r²SCAN+rVV10 run on C54-TiSi2(001), restructured from the clean surface, after adsorbing 3.8 S per nm², A = 1.57 nm² per surface cell (remark: a rebuilt layer, which a real surface needn't reach) finished: number of broken back bonds in the cell = 19